1. luzonite Ga0.75Al0.25As, substitutional Ca impurity at the Ga site (CaGa), alloy with an ordered atomic arrangement: DD-RSH-CAM dNN(Ca–As) at q = 0 2.75 angstrom, off-center distance of the Ca dopant, charge state 0 0.41 angstrom, dNN(Ca–As) at q = -1 2.72 angstrom, off-center distance of the Ca dopant, charge state -1 0.05 angstrom